DFT results

CdI2-type silicon disulfide (P3̄m1, trigonal), uniaxially strained by +1% along [112̄0] | BEEF-vdW | computed bandgap energy 1.47 eV
tetragonal Ba₃Ti₂O₇ (I4/mmm, tetragonal) | GW (G₀W₀@r²SCAN) | computed bandgap energy 3.59 eV
trigonal RbLiSnCl₆ (P312, trigonal) | hybrid DFT (HSE06) | computed bandgap energy 4.47 eV
tetragonal ZrIn₂Al (I4/mmm, tetragonal), in the unit cell of ZrIn₂Ga | SCAN+rVV10 | computed bandgap energy 0.00 eV